DFT results

formula & case & functional & remark & segregation energy relative to the film center (negative if favorable) [eV per Gd] \\
\hline
unsupported 6-cation-layer ZrO$_{2}$ (001) slab cleaved from the antipolar Pbca phase & indexed on a 10.1 × 5.3 × 5.1 Å cell, bare, doped with 2 Gd for Zr and 1 O vacancy per 53 Å² cell, dopants in the outermost cation layer & LDA on r2SCAN+rVV10 geometries & the same calculation in r2SCAN+rVV10 missed its lab check; includes a lasting rearrangement of the host; the doped film is only metastable with the dopants in the middle; includes a rearrangement of a face with the dopants in the middle & -0.616 \\